Formula, Symmetry, Method, Elastic constant C44 [GPa], Poisson's ratio (Hill average), Vickers hardness (empirical estimate) [GPa], Longitudinal speed of sound in a polycrystal [km/s], Transverse speed of sound in a polycrystal [km/s], Elastic Debye temperature [K]
In2Ga5AlAs8, P3m1, PET-MAD-S 1.6 (machine-learned potential), 28.99, 0.260, 5.342, 4.598, 2.619, 299.4
In4AlAsSb4, "R3m, #160", PET-MAD-S 1.6+D3(BJ) (machine-learned potential), 19.75, 0.301, 3.323, 3.770, 2.010, 210.7